First-principles data

BiNiZr in #216, (111) face, spin-paired calculation / r2SCAN+rVV10 / specific surface energy: 1.14 J/m2
MoIn31Te16Se32 in #8, (11-1) face / r2SCAN+rVV10 / specific surface energy: 0.43 J/m2
Cr4Nb2Si5 in #72, (110) face, spin-paired calculation / r²SCAN / specific surface energy: 2.37 J/m2
Ir3Ge4 in C2/m, (20-1) surface / r²SCAN / specific surface energy: 1.25 J/m2
In3Ce in #221, (100) face / r²SCAN / specific surface energy: 0.85 J/m2
Ba2Cu2Cd2S5 in C2/m, (20-3) surface / r²SCAN / specific surface energy: 0.44 J/m2
BiMgO3 in R3, (2-1-13) surface / r²SCAN (remark: may be polar) / specific surface energy: 0.66 J/m2
η-Ta2N3 in Pnma, (013) surface / PBEsol / specific surface energy: 1.84 J/m2
Sc6La17BaO36 in #1, (101) face / r²SCAN / specific surface energy: 0.97 J/m2
Mn2Ru3Ga4 in P-3m1, (10-12) surface / r²SCAN / specific surface energy: 1.45 J/m2
FeSi-type OsSi, (111) face / r²SCAN (remark: may be polar) / specific surface energy: 2.54 J/m2
LiBaLuS3 in C2/m, (100) surface / r²SCAN / specific surface energy: 0.49 J/m2